Relaxed structures from a DFT study of these cases:
- a 2-atom W cluster on bare hexagonal La2O3(0001)
- a single W adatom on bare hexagonal La2O3(0001)
- a 3-atom W cluster on bare hexagonal La2O3(0001)
- a 4-atom W cluster on bare hexagonal La2O3(0001)
- a 5-atom W cluster on bare hexagonal La2O3(0001)
- a 6-atom W cluster on bare hexagonal La2O3(0001)

They can include metastable forms and reference structures, such as a clean host or a free molecule. Learned potentials proposed many of the starting structures, and made any amorphous part.

A slab (La36O54W3), relaxed in r2SCAN+rVV10 with the first 45 atoms held:
93
Lattice="11.7859 0 0 -5.893 10.2069 0 0 0 28.8" pbc="T T F"
O 1.963 1.133 2
O 5.892 1.133 2
O 9.821 1.133 2
O -0.001 4.536 2
O 3.928 4.536 2
O 7.856 4.536 2
O -1.965 7.938 2
O 1.963 7.938 2
O 5.892 7.938 2
La -0.001 2.267 2.603
La 3.928 2.267 2.603
La 7.856 2.267 2.603
La -1.965 5.67 2.603
La 1.963 5.67 2.603
La 5.892 5.67 2.603
La -3.93 9.072 2.603
La -0.001 9.072 2.603
La 3.928 9.072 2.603
O 3.928 -0.001 4.106
O 7.856 -0.001 4.106
O 11.785 -0.001 4.106
O 1.963 3.401 4.106
O 5.892 3.401 4.106
O 9.821 3.401 4.106
O -0.001 6.804 4.106
O 3.928 6.804 4.106
O 7.856 6.804 4.106
La 1.963 1.133 5.585
La 5.892 1.133 5.585
La 9.821 1.133 5.585
La -0.001 4.536 5.585
La 3.928 4.536 5.585
La 7.856 4.536 5.585
La -1.965 7.938 5.585
La 1.963 7.938 5.585
La 5.892 7.938 5.585
O -0.001 2.267 6.241
O 3.928 2.267 6.241
O 7.856 2.267 6.241
O -1.965 5.67 6.241
O 1.963 5.67 6.241
O 5.892 5.67 6.241
O -3.93 9.072 6.241
O -0.001 9.072 6.241
O 3.928 9.072 6.241
O 9.823 1.108 8.001
O -0.041 4.551 7.972
O -1.972 7.896 7.972
O 5.871 7.955 8.002
O 1.969 1.137 8.101
O 5.858 1.113 8.07
O 3.893 4.517 8.068
O 7.924 4.575 8.07
O 2.022 7.973 8.109
La -1.899 5.707 8.64
La 7.844 2.248 8.669
La -0.018 2.277 8.699
La 1.917 5.657 8.707
La 5.87 5.667 8.669
La -0.035 9.036 8.708
La -3.928 9.05 8.699
La 3.986 9.104 8.712
La 3.933 2.269 8.759
O 6.075 3.507 10.084
O 1.605 3.587 10.146
O 0.082 6.849 10.095
O -1.985 9.803 10.147
O 0.024 0.016 10.218
O 7.897 0.23 10.344
O 9.762 3.216 10.255
O 4.146 6.722 10.342
O 7.668 6.847 10.253
O 3.785 2.184 11.262
La 8.015 4.628 11.314
La 1.784 1.031 11.669
La 5.854 1.143 11.723
La 3.917 4.497 11.725
La 1.973 7.943 11.693
La 9.722 1.178 11.832
La 0.072 4.502 11.756
La 5.88 7.831 11.832
La -1.961 8.02 11.76
O -1.898 5.708 12.059
O 1.998 5.709 12.312
O 0.052 9.078 12.309
O 3.941 9.077 12.301
O -0.06 2.222 12.394
O -4.001 9.042 12.393
O 7.689 2.562 12.664
O 6.065 5.375 12.664
W 6.306 3.639 13.741
W 4.524 2.608 14.791
W 6.071 3.502 16.139

A slab (La36O54W3, net moment 2 μB), relaxed in r2SCAN+rVV10 with the first 45 atoms held:
93
Lattice="11.7859 0 0 -5.893 10.2069 0 0 0 28.8" pbc="T T F"
O 1.963 1.133 2
O 5.892 1.133 2
O 9.821 1.133 2
O -0.001 4.536 2
O 3.928 4.536 2
O 7.856 4.536 2
O -1.965 7.938 2
O 1.963 7.938 2
O 5.892 7.938 2
La -0.001 2.267 2.603
La 3.928 2.267 2.603
La 7.856 2.267 2.603
La -1.965 5.67 2.603
La 1.963 5.67 2.603
La 5.892 5.67 2.603
La -3.93 9.072 2.603
La -0.001 9.072 2.603
La 3.928 9.072 2.603
O 3.928 -0.001 4.106
O 7.856 -0.001 4.106
O 11.785 -0.001 4.106
O 1.963 3.401 4.106
O 5.892 3.401 4.106
O 9.821 3.401 4.106
O -0.001 6.804 4.106
O 3.928 6.804 4.106
O 7.856 6.804 4.106
La 1.963 1.133 5.585
La 5.892 1.133 5.585
La 9.821 1.133 5.585
La -0.001 4.536 5.585
La 3.928 4.536 5.585
La 7.856 4.536 5.585
La -1.965 7.938 5.585
La 1.963 7.938 5.585
La 5.892 7.938 5.585
O -0.001 2.267 6.241
O 3.928 2.267 6.241
O 7.856 2.267 6.241
O -1.965 5.67 6.241
O 1.963 5.67 6.241
O 5.892 5.67 6.241
O -3.93 9.072 6.241
O -0.001 9.072 6.241
O 3.928 9.072 6.241
O 1.971 1.139 8.038
O 5.891 1.141 8.004
O 9.812 1.138 8.04
O -0.002 4.535 8.031
O 3.937 4.53 8.005
O 7.849 4.533 8.003
O -1.966 7.939 8.031
O 1.963 7.939 8.032
O 5.891 7.929 8.039
La 0 2.259 8.7
La 3.935 2.269 8.672
La 7.85 2.271 8.673
La -1.977 5.662 8.675
La 1.979 5.661 8.675
La 5.893 5.662 8.673
La -3.937 9.077 8.7
La 0 9.086 8.675
La 3.936 9.075 8.7
O -0.001 0 10.053
O 4.009 0.015 10.175
O 7.772 0.022 10.179
O 5.898 3.398 10.172
O 2.017 3.46 10.17
O 9.76 3.463 10.178
O 3.904 6.727 10.169
O 7.883 6.725 10.176
O 0.009 6.798 10.283
La 1.985 1.15 11.656
La 5.894 1.172 11.656
La 9.792 1.15 11.66
La 0.003 4.518 11.688
La 3.969 4.512 11.651
La 7.823 4.515 11.657
La 1.98 7.944 11.688
La 5.889 7.91 11.656
La -1.994 7.955 11.68
O -0.002 2.239 12.128
O -3.963 9.091 12.117
O 3.952 9.087 12.127
O 3.937 2.266 12.265
O 7.848 2.272 12.272
O 5.897 5.663 12.265
O -2.048 5.617 12.511
O 2.08 5.602 12.52
O 0.003 9.17 12.51
W -1.22 6.164 14.322
W 1.111 6.163 14.278
W -0.056 8.18 14.321

A slab (La36O54W3, net moment 2 μB), relaxed in r2SCAN+rVV10 with the first 45 atoms held:
93
Lattice="11.7859 0 0 -5.893 10.2069 0 0 0 28.8" pbc="T T F"
O 1.963 1.133 2
O 5.892 1.133 2
O 9.821 1.133 2
O -0.001 4.536 2
O 3.928 4.536 2
O 7.856 4.536 2
O -1.965 7.938 2
O 1.963 7.938 2
O 5.892 7.938 2
La -0.001 2.267 2.603
La 3.928 2.267 2.603
La 7.856 2.267 2.603
La -1.965 5.67 2.603
La 1.963 5.67 2.603
La 5.892 5.67 2.603
La -3.93 9.072 2.603
La -0.001 9.072 2.603
La 3.928 9.072 2.603
O 3.928 -0.001 4.106
O 7.856 -0.001 4.106
O 11.785 -0.001 4.106
O 1.963 3.401 4.106
O 5.892 3.401 4.106
O 9.821 3.401 4.106
O -0.001 6.804 4.106
O 3.928 6.804 4.106
O 7.856 6.804 4.106
La 1.963 1.133 5.585
La 5.892 1.133 5.585
La 9.821 1.133 5.585
La -0.001 4.536 5.585
La 3.928 4.536 5.585
La 7.856 4.536 5.585
La -1.965 7.938 5.585
La 1.963 7.938 5.585
La 5.892 7.938 5.585
O -0.001 2.267 6.241
O 3.928 2.267 6.241
O 7.856 2.267 6.241
O -1.965 5.67 6.241
O 1.963 5.67 6.241
O 5.892 5.67 6.241
O -3.93 9.072 6.241
O -0.001 9.072 6.241
O 3.928 9.072 6.241
O 1.962 1.148 8.018
O 5.89 1.132 8.012
O 9.824 1.132 8.016
O 0.004 4.545 7.983
O 3.924 4.546 7.98
O -1.952 7.961 8.016
O 5.878 7.961 8.019
O 1.963 7.89 8.095
O 7.856 4.511 8.157
La 7.856 2.167 8.654
La 0.009 2.291 8.687
La 3.92 2.289 8.687
La 1.966 5.603 8.719
La -1.924 5.702 8.666
La 5.849 5.7 8.665
La -3.928 9.088 8.688
La 0.007 9.088 8.712
La 3.919 9.084 8.713
O 1.961 10.168 10.006
O 1.97 3.4 10.127
O -0.018 0.088 10.182
O 3.95 0.094 10.17
O -1.848 3.476 10.201
O 5.772 3.471 10.196
O -3.922 6.962 10.167
O -0.103 6.624 10.269
O 4.023 6.619 10.262
La 7.853 4.316 11.27
La 1.962 1.344 11.645
La 5.805 1.094 11.698
La 9.904 1.093 11.695
La -2.023 7.941 11.731
La 1.956 7.881 11.657
La 5.939 7.948 11.728
La -0.106 4.605 11.828
La 4.021 4.603 11.824
O 7.856 2.175 12.02
O 0.03 9.042 12.167
O 3.892 9.039 12.155
O -0.019 2.343 12.325
O 3.944 2.342 12.327
O 1.96 5.65 12.313
O -3.916 9.382 12.43
O -2.242 5.57 12.551
O 6.165 5.564 12.556
W 7.857 6.228 13.63
W -3.949 8.503 14.282
W -3.9 6.795 15.892

A slab (La36O54W3), relaxed in r2SCAN+rVV10 with the first 45 atoms held:
93
Lattice="11.7859 0 0 -5.893 10.2069 0 0 0 28.8" pbc="T T F"
O 1.963 1.133 2
O 5.892 1.133 2
O 9.821 1.133 2
O -0.001 4.536 2
O 3.928 4.536 2
O 7.856 4.536 2
O -1.965 7.938 2
O 1.963 7.938 2
O 5.892 7.938 2
La -0.001 2.267 2.603
La 3.928 2.267 2.603
La 7.856 2.267 2.603
La -1.965 5.67 2.603
La 1.963 5.67 2.603
La 5.892 5.67 2.603
La -3.93 9.072 2.603
La -0.001 9.072 2.603
La 3.928 9.072 2.603
O 3.928 -0.001 4.106
O 7.856 -0.001 4.106
O 11.785 -0.001 4.106
O 1.963 3.401 4.106
O 5.892 3.401 4.106
O 9.821 3.401 4.106
O -0.001 6.804 4.106
O 3.928 6.804 4.106
O 7.856 6.804 4.106
La 1.963 1.133 5.585
La 5.892 1.133 5.585
La 9.821 1.133 5.585
La -0.001 4.536 5.585
La 3.928 4.536 5.585
La 7.856 4.536 5.585
La -1.965 7.938 5.585
La 1.963 7.938 5.585
La 5.892 7.938 5.585
O -0.001 2.267 6.241
O 3.928 2.267 6.241
O 7.856 2.267 6.241
O -1.965 5.67 6.241
O 1.963 5.67 6.241
O 5.892 5.67 6.241
O -3.93 9.072 6.241
O -0.001 9.072 6.241
O 3.928 9.072 6.241
O 1.965 1.136 8.014
O 9.806 1.133 7.979
O -0.012 4.529 8.022
O 3.915 4.516 8.017
O 7.849 4.523 7.979
O -1.962 7.938 8.014
O 1.94 7.937 8.017
O 5.935 1.158 8.081
O 5.908 7.947 8.188
La -0.024 2.261 8.685
La 3.924 2.251 8.71
La 7.909 2.298 8.718
La 5.89 5.606 8.667
La -1.982 5.652 8.685
La 1.95 5.662 8.694
La -3.838 9.124 8.663
La -0.016 9.076 8.71
La 3.872 9.102 8.667
O 3.978 0.028 9.995
O -1.964 3.401 10.131
O 11.66 0.089 10.186
O 1.898 3.339 10.181
O 7.874 6.649 10.186
O 3.775 6.715 10.204
O -0.087 6.777 10.179
O 8.044 0.001 10.257
O 5.988 3.562 10.256
La 6.055 8.03 11.236
La -0.181 4.429 11.633
La 1.946 1.223 11.691
La 5.939 1.159 11.656
La 3.902 4.563 11.746
La -1.895 7.875 11.691
La 1.976 7.9 11.747
La 9.819 1.021 11.821
La 7.76 4.587 11.821
O -3.857 9.111 11.955
O 3.967 2.249 12.163
O 0.004 9.112 12.163
O -0.056 2.22 12.328
O 7.871 2.274 12.302
O -2.032 5.642 12.328
O 1.701 5.516 12.426
O 5.853 5.945 12.514
O 4.149 8.897 12.513
W 4.5 7.133 13.664
W 2.488 5.971 14.237
W 3.998 6.845 15.865

A slab (La36O54W3, net moment 2 μB), relaxed in PBEsol with the first 45 atoms held:
93
Lattice="11.7859 0 0 -5.893 10.2069 0 0 0 28.8" pbc="T T F"
O 1.963 1.133 2
O 5.892 1.133 2
O 9.821 1.133 2
O -0.001 4.536 2
O 3.928 4.536 2
O 7.856 4.536 2
O -1.965 7.938 2
O 1.963 7.938 2
O 5.892 7.938 2
La -0.001 2.267 2.603
La 3.928 2.267 2.603
La 7.856 2.267 2.603
La -1.965 5.67 2.603
La 1.963 5.67 2.603
La 5.892 5.67 2.603
La -3.93 9.072 2.603
La -0.001 9.072 2.603
La 3.928 9.072 2.603
O 3.928 -0.001 4.106
O 7.856 -0.001 4.106
O 11.785 -0.001 4.106
O 1.963 3.401 4.106
O 5.892 3.401 4.106
O 9.821 3.401 4.106
O -0.001 6.804 4.106
O 3.928 6.804 4.106
O 7.856 6.804 4.106
La 1.963 1.133 5.585
La 5.892 1.133 5.585
La 9.821 1.133 5.585
La -0.001 4.536 5.585
La 3.928 4.536 5.585
La 7.856 4.536 5.585
La -1.965 7.938 5.585
La 1.963 7.938 5.585
La 5.892 7.938 5.585
O -0.001 2.267 6.241
O 3.928 2.267 6.241
O 7.856 2.267 6.241
O -1.965 5.67 6.241
O 1.963 5.67 6.241
O 5.892 5.67 6.241
O -3.93 9.072 6.241
O -0.001 9.072 6.241
O 3.928 9.072 6.241
O 1.974 1.139 8.014
O 5.891 1.144 7.975
O 9.81 1.139 8.014
O -0.002 4.535 8.001
O 3.937 4.53 7.976
O 7.847 4.531 7.974
O -1.964 7.937 8.002
O 1.963 7.939 8.002
O 5.892 7.925 8.015
La 3.936 2.272 8.638
La 7.848 2.272 8.637
La -1.982 5.66 8.639
La 1.978 5.662 8.64
La 5.892 5.66 8.638
La -0.001 9.091 8.639
La -0.001 2.258 8.666
La -3.937 9.076 8.666
La 3.936 9.077 8.666
O -0.001 0 9.974
O 4.018 0.017 10.115
O 7.763 0.023 10.116
O 5.895 3.4 10.113
O 2.024 3.47 10.116
O 9.754 3.47 10.116
O 3.899 6.716 10.116
O 7.886 6.716 10.116
O 0.004 6.801 10.245
La 1.99 1.151 11.561
La 5.893 1.175 11.572
La 9.79 1.151 11.562
La -0.001 4.519 11.608
La 3.962 4.515 11.573
La 7.82 4.514 11.573
La -1.983 7.948 11.608
La 1.977 7.945 11.608
La 5.89 7.906 11.561
O -0.003 2.236 12.013
O -3.959 9.089 12.014
O 3.954 9.089 12.012
O 3.927 2.269 12.163
O 7.855 2.268 12.169
O 5.89 5.67 12.163
O -2.068 5.612 12.425
O 2.064 5.611 12.425
O -0.002 9.19 12.425
W -1.161 6.134 14.212
W 1.159 6.134 14.214
W 0 8.143 14.212

A slab (La36O54W3, net moment 2 μB), relaxed in rev-vdW-DF2 with the first 45 atoms held:
93
Lattice="11.7859 0 0 -5.893 10.2069 0 0 0 28.8" pbc="T T F"
O 1.963 1.133 2
O 5.892 1.133 2
O 9.821 1.133 2
O -0.001 4.536 2
O 3.928 4.536 2
O 7.856 4.536 2
O -1.965 7.938 2
O 1.963 7.938 2
O 5.892 7.938 2
La -0.001 2.267 2.603
La 3.928 2.267 2.603
La 7.856 2.267 2.603
La -1.965 5.67 2.603
La 1.963 5.67 2.603
La 5.892 5.67 2.603
La -3.93 9.072 2.603
La -0.001 9.072 2.603
La 3.928 9.072 2.603
O 3.928 -0.001 4.106
O 7.856 -0.001 4.106
O 11.785 -0.001 4.106
O 1.963 3.401 4.106
O 5.892 3.401 4.106
O 9.821 3.401 4.106
O -0.001 6.804 4.106
O 3.928 6.804 4.106
O 7.856 6.804 4.106
La 1.963 1.133 5.585
La 5.892 1.133 5.585
La 9.821 1.133 5.585
La -0.001 4.536 5.585
La 3.928 4.536 5.585
La 7.856 4.536 5.585
La -1.965 7.938 5.585
La 1.963 7.938 5.585
La 5.892 7.938 5.585
O -0.001 2.267 6.241
O 3.928 2.267 6.241
O 7.856 2.267 6.241
O -1.965 5.67 6.241
O 1.963 5.67 6.241
O 5.892 5.67 6.241
O -3.93 9.072 6.241
O -0.001 9.072 6.241
O 3.928 9.072 6.241
O 1.97 1.137 8.044
O 5.891 1.141 8.011
O 9.814 1.137 8.044
O -0.002 4.537 8.041
O 3.935 4.532 8.012
O 7.849 4.532 8.011
O -1.963 7.936 8.041
O 1.962 7.938 8.041
O 5.892 7.93 8.044
La -0.001 2.259 8.711
La 3.933 2.27 8.683
La 7.851 2.271 8.683
La -1.982 5.66 8.687
La 1.978 5.662 8.688
La 5.892 5.664 8.683
La -3.936 9.076 8.711
La -0.001 9.091 8.687
La 3.935 9.076 8.711
O 11.785 0 10.076
O 4.006 0.019 10.193
O 7.776 0.024 10.194
O 5.894 3.4 10.19
O 2.02 3.458 10.194
O 9.76 3.459 10.194
O 3.907 6.727 10.194
O 7.878 6.725 10.193
O 0.003 6.801 10.327
La 1.987 1.149 11.69
La 9.794 1.149 11.691
La 5.892 1.176 11.685
La 0 4.521 11.722
La 3.963 4.515 11.686
La 7.819 4.514 11.685
La -1.981 7.947 11.72
La 1.976 7.944 11.722
La 5.89 7.909 11.69
O -0.002 2.242 12.179
O -3.954 9.086 12.177
O 3.949 9.086 12.178
O 3.929 2.269 12.312
O 7.853 2.269 12.317
O 5.891 5.667 12.312
O -2.067 5.612 12.545
O 2.065 5.611 12.545
O -0.002 9.189 12.545
W -1.169 6.133 14.368
W 1.159 6.134 14.368
W -0.004 8.151 14.368

A slab (La36O54W3, net moment 2 μB), relaxed in PBEsol with the first 45 atoms held:
93
Lattice="11.7859 0 0 -5.893 10.2069 0 0 0 28.8" pbc="T T F"
O 1.963 1.133 2
O 5.892 1.133 2
O 9.821 1.133 2
O -0.001 4.536 2
O 3.928 4.536 2
O 7.856 4.536 2
O -1.965 7.938 2
O 1.963 7.938 2
O 5.892 7.938 2
La -0.001 2.267 2.603
La 3.928 2.267 2.603
La 7.856 2.267 2.603
La -1.965 5.67 2.603
La 1.963 5.67 2.603
La 5.892 5.67 2.603
La -3.93 9.072 2.603
La -0.001 9.072 2.603
La 3.928 9.072 2.603
O 3.928 -0.001 4.106
O 7.856 -0.001 4.106
O 11.785 -0.001 4.106
O 1.963 3.401 4.106
O 5.892 3.401 4.106
O 9.821 3.401 4.106
O -0.001 6.804 4.106
O 3.928 6.804 4.106
O 7.856 6.804 4.106
La 1.963 1.133 5.585
La 5.892 1.133 5.585
La 9.821 1.133 5.585
La -0.001 4.536 5.585
La 3.928 4.536 5.585
La 7.856 4.536 5.585
La -1.965 7.938 5.585
La 1.963 7.938 5.585
La 5.892 7.938 5.585
O -0.001 2.267 6.241
O 3.928 2.267 6.241
O 7.856 2.267 6.241
O -1.965 5.67 6.241
O 1.963 5.67 6.241
O 5.892 5.67 6.241
O -3.93 9.072 6.241
O -0.001 9.072 6.241
O 3.928 9.072 6.241
O 1.963 1.146 7.987
O 5.886 1.133 7.989
O 9.827 1.133 7.991
O 0.002 4.545 7.958
O 3.925 4.546 7.958
O -1.949 7.96 7.987
O 5.876 7.959 7.989
O 7.856 4.52 8.105
O 1.963 7.881 8.059
La 7.856 2.175 8.629
La 0.011 2.292 8.649
La 3.916 2.291 8.649
La -1.931 5.7 8.633
La 5.857 5.699 8.634
La -3.929 9.085 8.648
La 1.964 5.599 8.676
La 0.015 9.09 8.668
La 3.911 9.088 8.668
O 1.961 10.154 9.916
O -0.014 0.087 10.136
O 3.942 0.089 10.134
O 1.966 3.381 10.054
O -1.847 3.473 10.149
O 5.775 3.471 10.147
O -3.925 7.006 10.119
O -0.113 6.617 10.212
O 4.037 6.617 10.209
La 7.856 4.283 11.254
La 5.792 1.087 11.604
La 9.92 1.088 11.603
La 1.963 1.339 11.566
La -2.011 7.949 11.645
La 1.961 7.874 11.57
La 5.936 7.952 11.643
La -0.108 4.604 11.724
La 4.032 4.604 11.722
O 7.856 2.132 11.935
O 0.036 9.04 12.066
O 3.889 9.041 12.062
O -0.013 2.338 12.232
O 3.94 2.338 12.231
O 1.963 5.65 12.19
O -3.929 9.371 12.381
O -2.212 5.6 12.46
O 6.136 5.602 12.455
W 7.853 6.214 13.484
W -3.935 8.48 14.203
W 7.845 6.713 15.758

A slab (La36O54W3, net moment 2 μB), relaxed in rev-vdW-DF2 with the first 45 atoms held:
93
Lattice="11.7859 0 0 -5.893 10.2069 0 0 0 28.8" pbc="T T F"
O 1.963 1.133 2
O 5.892 1.133 2
O 9.821 1.133 2
O -0.001 4.536 2
O 3.928 4.536 2
O 7.856 4.536 2
O -1.965 7.938 2
O 1.963 7.938 2
O 5.892 7.938 2
La -0.001 2.267 2.603
La 3.928 2.267 2.603
La 7.856 2.267 2.603
La -1.965 5.67 2.603
La 1.963 5.67 2.603
La 5.892 5.67 2.603
La -3.93 9.072 2.603
La -0.001 9.072 2.603
La 3.928 9.072 2.603
O 3.928 -0.001 4.106
O 7.856 -0.001 4.106
O 11.785 -0.001 4.106
O 1.963 3.401 4.106
O 5.892 3.401 4.106
O 9.821 3.401 4.106
O -0.001 6.804 4.106
O 3.928 6.804 4.106
O 7.856 6.804 4.106
La 1.963 1.133 5.585
La 5.892 1.133 5.585
La 9.821 1.133 5.585
La -0.001 4.536 5.585
La 3.928 4.536 5.585
La 7.856 4.536 5.585
La -1.965 7.938 5.585
La 1.963 7.938 5.585
La 5.892 7.938 5.585
O -0.001 2.267 6.241
O 3.928 2.267 6.241
O 7.856 2.267 6.241
O -1.965 5.67 6.241
O 1.963 5.67 6.241
O 5.892 5.67 6.241
O -3.93 9.072 6.241
O -0.001 9.072 6.241
O 3.928 9.072 6.241
O 1.963 1.145 8.026
O 5.889 1.13 8.021
O 9.824 1.131 8.021
O 0.003 4.545 7.994
O 3.924 4.545 7.993
O -1.953 7.958 8.027
O 5.878 7.959 8.025
O 7.857 4.519 8.138
O 1.963 7.892 8.091
La 7.856 2.183 8.666
La 0.006 2.289 8.695
La 3.921 2.288 8.696
La 1.964 5.608 8.726
La -1.928 5.698 8.678
La 5.854 5.698 8.677
La -3.93 9.085 8.697
La 0.011 9.086 8.716
La 3.915 9.085 8.716
O 1.963 10.162 10.032
O 1.965 3.394 10.149
O -0.014 0.084 10.207
O 3.942 0.083 10.206
O -1.855 3.461 10.216
O 5.782 3.461 10.216
O -3.932 6.97 10.202
O -0.095 6.635 10.281
O 4.022 6.633 10.28
La 7.855 4.312 11.348
La 5.808 1.093 11.726
La 9.903 1.093 11.724
La 1.962 1.334 11.67
La 1.962 7.884 11.698
La -0.097 4.601 11.838
La 4.022 4.6 11.838
La -2.015 7.946 11.763
La 5.938 7.949 11.764
O 7.856 2.163 12.101
O 0.029 9.041 12.225
O 3.897 9.041 12.227
O -0.017 2.338 12.369
O 3.941 2.337 12.37
O 1.963 5.652 12.355
O -3.93 9.367 12.493
O -2.209 5.588 12.591
O 6.138 5.589 12.586
W 7.858 6.217 13.663
W -3.922 8.489 14.359
W 7.853 6.74 15.949

A slab (La36O54W4, net moment 2 μB), relaxed in r2SCAN+rVV10 with the first 45 atoms held:
94
Lattice="11.7859 0 0 -5.893 10.2069 0 0 0 28.8" pbc="T T F"
O 1.963 1.133 2
O 5.892 1.133 2
O 9.821 1.133 2
O -0.001 4.536 2
O 3.928 4.536 2
O 7.856 4.536 2
O -1.965 7.938 2
O 1.963 7.938 2
O 5.892 7.938 2
La -0.001 2.267 2.603
La 3.928 2.267 2.603
La 7.856 2.267 2.603
La -1.965 5.67 2.603
La 1.963 5.67 2.603
La 5.892 5.67 2.603
La -3.93 9.072 2.603
La -0.001 9.072 2.603
La 3.928 9.072 2.603
O 3.928 -0.001 4.106
O 7.856 -0.001 4.106
O 11.785 -0.001 4.106
O 1.963 3.401 4.106
O 5.892 3.401 4.106
O 9.821 3.401 4.106
O -0.001 6.804 4.106
O 3.928 6.804 4.106
O 7.856 6.804 4.106
La 1.963 1.133 5.585
La 5.892 1.133 5.585
La 9.821 1.133 5.585
La -0.001 4.536 5.585
La 3.928 4.536 5.585
La 7.856 4.536 5.585
La -1.965 7.938 5.585
La 1.963 7.938 5.585
La 5.892 7.938 5.585
O -0.001 2.267 6.241
O 3.928 2.267 6.241
O 7.856 2.267 6.241
O -1.965 5.67 6.241
O 1.963 5.67 6.241
O 5.892 5.67 6.241
O -3.93 9.072 6.241
O -0.001 9.072 6.241
O 3.928 9.072 6.241
O 1.951 1.127 7.992
O 5.91 1.119 8.015
O 9.836 1.158 8.044
O 0.024 4.519 8.02
O 3.923 4.56 8.013
O 1.918 7.911 8.026
O 5.922 7.94 8.046
O -1.967 7.968 8.021
O 7.823 4.516 8.079
La 7.855 2.217 8.668
La 0.034 2.273 8.687
La 3.925 2.265 8.672
La -1.935 5.685 8.674
La 1.968 5.668 8.718
La 5.849 5.691 8.667
La -3.905 9.099 8.688
La 0.001 9.076 8.718
La 3.896 9.053 8.686
O 3.888 6.868 10.071
O 1.998 10.135 10.067
O 0.013 0.01 10.181
O 3.885 0.166 10.182
O 2.082 3.283 10.184
O 5.786 3.344 10.245
O -0.189 6.693 10.193
O -1.912 3.492 10.254
O -3.823 6.8 10.254
La 7.795 4.5 11.424
La 9.971 1.116 11.642
La 5.949 8.076 11.64
La 5.827 1.095 11.693
La 2.035 1.175 11.731
La 3.863 4.502 11.695
La 2.01 7.967 11.696
La -0.077 4.538 11.789
La -2.004 7.867 11.791
O 1.918 5.689 12.147
O -0.01 9.022 12.145
O 7.922 1.985 12.29
O 0.07 2.264 12.27
O 5.683 5.87 12.297
O -3.897 9.133 12.269
O 3.972 9.097 12.253
O 3.914 2.261 12.716
O -1.882 5.715 12.745
W 7.537 2.753 14.089
W 6.158 5.146 14.093
W 5.184 2.991 14.249
W 8.567 4.941 14.159

A slab (La36O54W4), relaxed in r2SCAN+rVV10 with the first 45 atoms held:
94
Lattice="11.7859 0 0 -5.893 10.2069 0 0 0 28.8" pbc="T T F"
O 1.963 1.133 2
O 5.892 1.133 2
O 9.821 1.133 2
O -0.001 4.536 2
O 3.928 4.536 2
O 7.856 4.536 2
O -1.965 7.938 2
O 1.963 7.938 2
O 5.892 7.938 2
La -0.001 2.267 2.603
La 3.928 2.267 2.603
La 7.856 2.267 2.603
La -1.965 5.67 2.603
La 1.963 5.67 2.603
La 5.892 5.67 2.603
La -3.93 9.072 2.603
La -0.001 9.072 2.603
La 3.928 9.072 2.603
O 3.928 -0.001 4.106
O 7.856 -0.001 4.106
O 11.785 -0.001 4.106
O 1.963 3.401 4.106
O 5.892 3.401 4.106
O 9.821 3.401 4.106
O -0.001 6.804 4.106
O 3.928 6.804 4.106
O 7.856 6.804 4.106
La 1.963 1.133 5.585
La 5.892 1.133 5.585
La 9.821 1.133 5.585
La -0.001 4.536 5.585
La 3.928 4.536 5.585
La 7.856 4.536 5.585
La -1.965 7.938 5.585
La 1.963 7.938 5.585
La 5.892 7.938 5.585
O -0.001 2.267 6.241
O 3.928 2.267 6.241
O 7.856 2.267 6.241
O -1.965 5.67 6.241
O 1.963 5.67 6.241
O 5.892 5.67 6.241
O -3.93 9.072 6.241
O -0.001 9.072 6.241
O 3.928 9.072 6.241
O 1.964 1.143 8.008
O 5.876 1.143 8.042
O 9.835 1.141 8.043
O 0.006 4.532 8.006
O 3.919 4.531 8.005
O 7.857 4.533 8.034
O -1.963 7.938 8.033
O 1.965 7.92 8.039
O 5.888 7.941 8.033
La 7.858 2.248 8.705
La 0.01 2.274 8.674
La 3.919 2.274 8.674
La -1.952 5.662 8.677
La 1.964 5.658 8.674
La 5.881 5.663 8.678
La -3.929 9.083 8.677
La 0.017 9.079 8.703
La 3.912 9.079 8.703
O 1.959 10.198 10.01
O 0.094 0.009 10.191
O 3.838 0.005 10.191
O 1.96 3.406 10.163
O -1.907 3.472 10.184
O 5.837 3.48 10.187
O -0.032 6.724 10.187
O 3.967 6.717 10.188
O 7.848 6.812 10.296
La 1.963 1.183 11.658
La 5.853 1.153 11.667
La 9.859 1.155 11.665
La 0.046 4.51 11.658
La 3.882 4.512 11.659
La 7.852 4.483 11.66
La 1.96 7.898 11.667
La -1.922 7.968 11.663
La 5.849 7.964 11.66
O 7.857 2.22 12.057
O 0.037 9.094 12.076
O 3.891 9.094 12.069
O 0.011 2.274 12.256
O 3.917 2.273 12.254
O 1.963 5.658 12.256
O -1.855 5.606 12.528
O 5.78 5.602 12.538
O -3.926 9.209 12.552
W -2.685 6.076 14.307
W 6.631 6.078 14.305
W -3.921 8.206 14.302
W 7.87 6.769 16.302
